Computed values

Compound & Symmetry & Case & Functional & Remark & Result \\
\hline
TiAuAl intermetallic & P6$_3$/mmc & - & r2SCAN meta-GGA & - & atomic volume 16.4 Å3/atom \\
Ba3Ga3SbSi2O14 & P321 & - & r2SCAN meta-GGA & - & atomic volume 14.2 Å3/atom \\
platinum hafnium silicide (Pt$_2$HfSi) & Cmcm & - & r2SCAN meta-GGA & - & shear modulus of elasticity 88 GPa; elastic modulus (E) 234 GPa \\
gallium arsenide & - & N$_{i}$ defect & the study of a defect in DD-RSH-CAM (with r²SCAN's lattice and size correction) & - & DD-RSH-CAM donor transition level below the conduction band minimum 1.18 eV; depth of the deepest CTL from the closest band edge (DD-RSH-CAM functional) 0.60 eV \\
lanthanum gallium oxide (La$_3$GaO$_6$) & Cmc2$_1$ & - & r²SCAN+rVV10 & - & electron effective mass for density of states calculations 0.67 m_0; valence-band DOS effective mass 8.26 m_0; smallest splitting between the lowest and next conduction bands near the conduction band minimum 0.57 eV; electron effective mass in the lightest direction 0.61 m_0; maximum directional electron effective mass 0.83 m_0; absolute CBM offset between spin channels 0.00 eV \\
titanium silver carbide (Ti$_4$AgC$_3$) & P6$_3$/mmc & - & DFT (PBEsol) & - & crystal density 5.86 g/cm³; formation energy ΔE$_{cp}$ relative to the most competing phases 40 meV/atom; density of states at the Fermi level 0.56 per eV per atom \\
hafnium tantalum nitride (HfTa$_3$N$_6$) & Ia$\bar{3}$ & - & r2SCAN meta-GGA & - & formation energy per atom -1.39 eV per atom \\
Al$_{15}$C$_8$BiS$_8$ & C2 & - & r²SCANh & - & theoretical band-gap energy (incl. SOC) 0.71 eV; crystal density 3.20 g/cm³; formation energy ΔE$_{cp}$ relative to the most competing phases 137 meV/atom \\
CsYHgS3 & Cmcm & (010) surface, atoms: as cut & HSE06, as a correction to r²SCAN+rVV10 & - & HSE06 ionisation potential (IP) 3.39 eV; HSE06 electron affinity 0.27 eV \\
copper titanium telluride (Cu$_4$TiTe$_4$) & I$\bar{4}$2m & - & r2SCAN meta-GGA & - & atomic volume 23.7 Å3/atom \\
nickel manganese oxide (Ni$_2$Mn$_3$O$_8$) & R$\bar{3}$m & - & r²SCAN+U & - & K$_0$ 122 GPa \\
Sm₂CuAs₃O & Pnma & - & r2SCAN meta-GGA & - & atomic volume 19.6 Å3/atom \\
CrRh$_6$Ga$_5$ intermetallic & Cmmm & - & r2SCAN meta-GGA & the magnetic order is undecided & net spin moment 0.32 μB per atom \\
corundum-type Nb$_2$Mg$_4$O$_9$ & - & - & HSE06 hybrid DFT & - & theoretical E$_g$^dir 5.27 eV; theoretical band-gap energy (incl. SOC) 5.25 eV \\
NiS2O6F2 & R-3 & - & r²SCAN+U+rVV10 & - & shear modulus of elasticity 21 GPa; elastic modulus (E) 48 GPa \\
Cs3GeSe3 & C2/c & - & DD-RSH-CAM with spin-orbit coupling & - & theoretical E$_{gap}$ 3.43 eV \\